Simulation summary

Calculations on S on O's site next to Sn on Hf's site in monoclinic HfO2 in P21/c (charge 0, on the O site with 3 Hf at 2.04 to 2.14 Å, atom: Hf with 6 O at 2.04 to 2.28 Å and 1 S at 2.52 Å, 2.5 Å from the defect) with HSE06 ΔSCF on r²SCAN geometries (remark: such values missed their lab check, which had only other elements; the frozen core may make Hf's shifts 10 to 20% too large) yield a Hf 4f binding energy shift with respect to the pristine bulk of -0.20 eV. With HSE, we obtain for the (V_Ga–S_O) defect complex in beta-Ga2O3 (mean bond lengths 1.84 Å to the 4 O neighbours of the Ga site and 1.87 Å to the 3 Ga neighbours of the O site, net magnetization 1 μB at charge 0 and 0 μB at charge -1) (remark: the same atoms are lower as another defect; the host also self-traps holes; such barriers missed their lab check, and real ones can be far lower) a classical thermal barrier for hole capture from the 1D configuration-coordinate model, starting charge state -1 of 1.12 eV and a Marcus-theory energy barrier to hole capture, initial charge -1 of 0.56 eV. With r²SCAN + T-matrix, we obtain for the Zr vacancy in monoclinic O2Zr in P21/c (charge state -4) (remark: not checked against measurements; the defect's scattering is probably a little low; a charged defect's resonance can depend on the cell's size; the change in the bonds probably reaches beyond the atoms calculated; the host's anharmonic force constants fit less well than usual; a lower structure may have been missed; this charge state may not be the stable one) a lowest phonon scattering resonance frequency (sharp or broad) from phase-shift analysis of 2.6 THz. Calculations on the (W_In–Ga_Zn) defect complex in monoclinic indium gallium zinc oxide InGaZnO4 in P2/m (cations ordered, In site, first shell of 6 O with mean distance 2.19 Å, m_tot = 1 μB at q = +3 and 2 μB at q = +2) with DD-r²SCAN (remark: the pair isn't bound at some charges) yield an ε(+2/+3) − E_v of 2.80 eV and an E_c − ε(+2/+3) of 1.29 eV. With r²SCAN-D4//ωB97X-D3(BJ), we obtain for the homogeneous gas-phase protolytic reaction between SiCl4 and CH3CH2OH producing SiCl3OCH2CH3 and HCl a heat of reaction ΔH at 298 K of -31.7 kJ/mol. Calculations on one impact of a neutral 50 eV Ar atom on clean Si(100)-p(2×2) with buckled dimers (incident at 30° from the normal, on a line that passes 0.69 Å from Si at the top and 1.27 Å from Si 1.4 Å below the top, slab at 0 K) with r²SCAN+rVV10 on r²SCAN geometries (remark: not checked against measurements; not converged with the k-mesh; one trajectory, not a mean) yield a reaction energy for initial slab + free projectile → relaxed slab + outgoing species at rest of 9.04 eV. With harmonic transition-state theory on rev-vdW-DF2, we obtain for the reaction Mo(C2H5)Cp2Cl* → Mo(C2H4)Cp2Cl* + H* on Mo(110) (remark: this method missed its lab check on barriers; an adsorbate's ring lies on the surface, and has nearly left its metal; the barrier may be far too high, as the path may not begin at the reactant's lowest pose) a lg(k_fwd/s⁻¹) at 200 °C of 9.4, a lg(k_fwd/s⁻¹) at 300 °C of 10.0, a lg(k_fwd/s⁻¹) at 400 °C of 10.5 and a lg(k_rev/s⁻¹) at 300 °C, site-normalised, unit coverages of -0.9. Calculations on a C atom (in CH3; bonded to 3 H, and to Si of the surface) of reacted InMe3 (split into CH3In (on C and Si), CH3 (on Si) and CH3 (on C)) on bare 4H-SiC(11-20) (0.93 nm⁻² coverage) with PBEsol ΔSCF on r²SCAN+rVV10 geometries (remark: not checked against measurements; other products may be lower) yield a C 1s BE shift relative to C coordinated to 3 H and one In in trimethylindium (TMI) vapor of -0.71 eV. Calculations on Ge on Ta's site in TaN in P-62m (the lowest of the inequivalent sites, rich limits set by the pure elements or spontaneous vacancies, ignoring other compounds) with RPBE on r²SCAN geometries (remark: not checked against measurements; may not be converged with the cell's size) yield a dissolution energy of Ge from bulk Ge (Ta-rich) of 3.34 eV and a dissolution energy of Ge from bulk Ge (N-rich) of 1.38 eV. With r²SCAN, we obtain for an O atom (bonded to 3 Ga; 2.83 Å from the defect) at interstitial H (charge +1; as a hydroxyl; nearest metals Ga at 2.4 Å, Zn at 2.6 Å, Ga at 2.6 Å, Zn at 3.1 Å and Ga at 3.1 Å) in amorphous gallium zinc oxide with an atomic Ga:Zn ratio of 5:1 (remark: such values missed their lab check; a learned potential made the glass; includes a lasting rearrangement of the glass) a C_Q(¹⁷O) of 5.78 MHz and an electric-field-gradient (EFG) asymmetry η of 0.30. With LAK on r²SCAN geometries, we obtain for an O atom (bonded to 1 In, 1 Ga and 1 Zn; 3.57 Å from the defect) at interstitial H (charge +1; as a hydroxyl; nearest metals In at 2.7 Å, In at 2.8 Å, Zn at 2.9 Å, Zn at 2.9 Å and Ga at 3.1 Å) in amorphous In-Ga-Zn-O (In:Ga:Zn = 1:1:2) (remark: such values missed their lab check; a learned potential made the glass) a C_Q(¹⁷O) of 3.59 MHz. Calculations on Rh(CH2CHCH2)3 adsorbed on NH-precovered Rh(111) with 3.8 NH per nm² (supercell area of 1.57 nm²) with r²SCAN+rVV10//rev-vdW-DF2 (remark: the same calculation in rev-vdW-DF2 missed its lab check on clean surfaces; the slab's lower magnetic state isn't used) yield an adsorption energy ΔE_ads (exothermic negative) of -1.52 eV. Calculations on a surface Ti atom (bonded to 4 O, and to O of the adsorbate; 1.5 Å below the adsorbate-free surface's top heavy atom) beside the adsorbed product of the step OH* + MeOH → OMe* + H2O on hydroxylated anatase TiO2(001), with 4.7 terminal OH per nm² (coverage 0.78 per nm²) with r²SCAN on r²SCAN+rVV10 geometries (remark: the real surface's full reconstruction is left out; the product may have lower forms) yield a ground-state q_Bader(Ti) of 2.27 e and a Bader atomic charge q(Ti) in the core-hole final state, hole charge counted of 2.07 e. Calculations on the elementary step HCOOH* ⟶ HCOO* + H* on a Ru(0001) surface precovered with trimethylenemethane, C(CH2)3, at 2.9 nm⁻² (1.02 nm² cell, tmm: trimethylenemethane) with harmonic transition-state theory on RPBE//rev-vdW-DF2 (remark: the barrier may be too high, as the path starts above the reactants' lowest state) yield a lg(k_rev/s⁻¹) at 300 °C, site-normalised, unit coverages of 3.8. Calculations on an N vacancy (charge 0; spin moment 1 μB; 4.3 Å into the amorphous Si3N4 from the interface; nearest its centre are Si at 1.6 Å, Si at 1.7 Å and Si at 2.0 Å) in a stack of Si3N4 on Si(001) with PBEsol on HSE06 geometries (remark: atoms' shifts narrowly missed their lab check; one small model of the interface) yield an initial-state shift in the 2p binding energy of one silicon atom caused by the defect centered 1.6 Å away of 0.09 eV, an initial-state shift in the 2p binding energy of one silicon atom caused by the defect centered 1.7 Å away of 0.16 eV, an initial-state shift in the 2p binding energy of one silicon atom caused by the defect centered 2.0 Å away of -0.44 eV, a defect-induced ΔE_B(N 1s) (initial state, averaged over 2 atoms 2.7 Å from the defect center) of 0.21 eV, a defect-induced ΔE_B(N 1s) (initial state, averaged over 2 atoms 2.8 Å from the defect center) of 0.19 eV and an initial-state contribution to the defect-induced N 1s binding-energy shift ΔE_B of an individual atom 2.9 Å from the defect center (algebraically lower of 2 distinct shifts at that distance) of 0.10 eV. Calculations on the recoil ejection of Si from the surface of (101)-oriented α-cristobalite SiO2 with surface chlorine at an areal density of 4.9 × 10¹⁴ cm⁻² (PKA: Si with 4 Si–O bonds to the surface, depth from topmost atom: 3.37 Å, E_PKA = 28.59 eV, direction: outward normal, cell: 1.63 nm², temperature: 0 K, one trajectory) with r²SCAN molecular dynamics yield an increase in potential energy at t = 40.45 fs of 19.49 eV, an increase in potential energy at t = 49.3 fs of 20.50 eV, an increase in potential energy at t = 61.23 fs of 20.97 eV, an increase in potential energy at t = 76.14 fs of 21.16 eV, an increase in potential energy at t = 101 fs of 20.44 eV and an increase in potential energy at t = 132.15 fs of 21.21 eV. Calculations on V_O with added S near the a-SiO2/a-InGaZnO4 interface (depth in a-InGaZnO4 = 0.8 Å, relative to interface 1) with HISS (remark: one site in one model; the glass itself may hold the carrier; the passivant doesn't stay bonded at the defect; includes a wider rearrangement of the stack; an unsure charge correction; its depth differs with its charge; the same calculation in HSE06 missed its lab check) yield a defect level (+6/0) above E_V of a-InGaZnO4 of 2.74 eV. With r²SCAN+rVV10, we obtain for the band of the symmetric Si-C stretch of CH3 bonded to Si (one mode per cell) at the reacting site before the step SiMe3* → SiMe2* + Me* (earlier: SiMe3(NMe2) dissociates at its bond to NMe2) on bare iridium (111) substrate (1.0 nm² surface cell) (remark: not checked against measurements) an IR intensity per cell from the dynamic dipole normal to the surface of 8.3 km/mol. Calculations on Co_Bi in monoclinic BiSbTe3 in P2/m (alloy with an ordered atomic arrangement) with HSE yield a d_min(Co–Te), q = -1 of 2.77 Å, a Co displacement from the ideal lattice site, charge state -1 of 0.09 Å, a d_min(Co–Te), q = -2 of 2.74 Å and a Co displacement from the ideal lattice site, charge state -2 of 0.04 Å. Calculations on the gas-phase ion-pair formation e⁻ + Mn(OH)(Me-amd) → Mn(OH)⁺ + Me-amd⁻ + e⁻ (Me-amd: N,N'-dimethylacetamidinato) with B2GP-PLYP-D3(BJ)//ωB97X-D3(BJ) (remark: not checked against measurements) yield a minimum energy thermochemically required for the reaction at 0 K of 9.65 eV. With HSE, we obtain for Sc_Hf in hafnon (HfO4Si) (charge 0, spin 1/2, about C1 symmetry, nucleus: Hf with 8 O at 2.07 to 2.30 Å, 2.16 Å from the atom with the most spin) (remark: a lower, rearranged state exists) a Voronoi atomic spin population ρ of -0.012 electrons, a p-projected spin magnetization within the atom's PAW sphere of -0.001 electrons and a N_d↑ − N_d↓ in the atom's PAW sphere of -0.012 electrons. Calculations on a freestanding ZrO2 membrane with (001) faces and 6 cation layers, derived from the antipolar orthorhombic Pbca polymorph (indexing cell: 10.1 × 5.3 × 5.1 Å, surfaces: bare, defects per 53 Å² cell: 2 Gd_Zr and 1 V_O, dopant position: second cation layer) with r²SCAN+rVV10 (remark: not checked against measurements) yield an energy to dissolve cubic bixbyite Gd2O3 in the host and precipitate monoclinic ZrO2 of -0.294 eV per Gd and a dopant-induced shift in the vacuum-level step ΔE_vac (dopant side minus far side) of 1.10 eV. With r²SCAN, we obtain for dissolved Nb in Re in P63/mmc (remark: this method missed its lab check on differences between solutes) an equilibrium vacancy-mechanism diffusion activation energy Q, measured from its lowest-energy site of 4.56 eV. With r²SCAN, we obtain for an In atom (with a share of the trapped electrons; neighbours O at 2.14, 2.17, 2.19 and 2.32 Å; nearest metal Ga at 2.75 Å; 1.62 Å from the defect) at an O vacancy (charge 0; the missing O was bonded to 2 In and 1 Ga; nearest metals Ga at 1.5 Å, In at 1.6 Å, In at 2.3 Å, In at 3.2 Å and In at 3.5 Å) in amorphous In-Ga-Zn-O (In:Ga:Zn = 10:1:1) (remark: not checked against measurements; a learned potential made the glass; with the core hole its sign may differ) an initial-state In 1s core-level shift (CLS) from the mean In binding energy in the defect-free film of 0.58 eV and an In 1s binding energy shift in the initial-state approximation, relative to the same atom without the defect of 0.71 eV. Calculations on Al_Sc in cubic O3Sc2 in Ia-3 (6-coordinate Sc site, mean Sc–O bond length 2.12 Å, spin-only moments 1 μB (charge +1) and 0 μB (charge 0), charge 0 in a higher-lying local minimum) with HISS (remark: such values missed their lab check) yield a vertical emission energy for radiative electron capture at charge state +1 of 3.84 eV and a vertical valence-band-to-defect transition energy, initial charge +1 of 2.81 eV. With r²SCAN+rVV10, we obtain for a shorted capacitor of polar (Pca21) ZrO2 (001) between Ti-ended TiB2(0001) electrodes (8 cation planes thick, AlB2-type TiB2 strained to fit the film, abrupt single-domain model, polarization counted from cubic fluorite) (remark: not checked against measurements; the film became distorted at an interface) an electric field in the film perpendicular to the interfaces (positive in the polarisation direction) of -2.1 MV/cm. With r²SCAN, we obtain for an O atom (neighbours Ga at 1.81 Å (which has 4 O), Ga at 1.86 Å (4 O), In at 2.21 Å (4 O); 2.58 Å from the defect) at an O vacancy holding two H (charge 0; as two H on metals; the missing O was bonded to 1 In, 1 Ga and 1 Zn; nearest metals Zn at 1.8 Å, Ga at 2.1 Å, In at 2.6 Å, Ga at 3.1 Å and Ga at 3.2 Å) in amorphous In-Ga-Zn-O (In:Ga:Zn = 1:2:1) (remark: such values missed their lab check; a learned potential made the glass) a C_Q(¹⁷O) of 5.90 MHz and an electric-field-gradient (EFG) asymmetry η of 0.53. With DD-PBE0 on HSE06 geometries, we obtain for the (Ta_Hf–Ga_Hf) defect complex in ordered Hf0.5Zr0.5O2 in Pc (polar orthorhombic phase, Hf and Zr in alternate (001) planes, charge -1, spin 1/2, about C1 symmetry, nucleus: Ta with 7 O at 1.98 to 2.33 Å, part of the defect and with the most spin) (remark: transition-metal guests' couplings missed their lab check; the orbital term is left out, and may be large; the isotropic part lacks core polarization) a dipolar hyperfine coupling constant of ¹⁸¹Ta (T in A∥ = a_iso + 2T) of -75.7 MHz. With GGA-PBEsol, we obtain for Pb on 1L 1T-PtSe2 (one adsorbed atom) (remark: the same calculation in r2SCAN+rVV10 missed its lab check on barriers) a minimum activation energy for surface diffusion by hopping of 0.154 eV. Calculations on hydroxylated SnO2(rutile)(110), 4.7 nm⁻² terminal / 4.7 nm⁻² bridging OH, with 9.3 nm⁻² OH → Br (1.29 nm² supercell) with r²SCAN+rVV10 (remark: sensitive to the slab's thickness) yield a vacuum potential energy step change from the unmodified surface, relative to the deep-slab potential of 0.35 eV. With HSE, we obtain for interstitially incorporated O close to where the SiO2 film meets the 4H-SiC(1-100) substrate (4H-SiC side of interface 2, 0.0 Å deep, C_1Si_1 in the +1 state, Si_2 in the -2 state) (remark: one site in one model; the defect moves or rebonds away from this site; this method missed its lab check) a 0/-2 CTL referenced to the 4H-SiC VBM of 2.67 eV, a thermodynamic charge-transition level ε(0/-2) below the conduction-band minimum of 4H-SiC of 0.47 eV, a defect level (0/-2) above E_V of a-SiO2 of 5.17 eV and a thermodynamic transition level (0/-2), energy below the conduction band minimum of amorphous SiO2 of 2.31 eV. Calculations on an ordered alloy with zirconium at a site fraction x = 1/16 on the tungsten sublattice of W in Im-3m (W15Zr cell in Pm-3m, no net charge, uniaxial-stress tension in [100], other stress components zero) with GGA-PBEsol yield a true axial stress σ_t under 15% tensile strain of 28.9 GPa, a true axial stress σ_t under 17.5% tensile strain of 28.7 GPa and a true axial stress σ_t under 20% tensile strain of 26.2 GPa.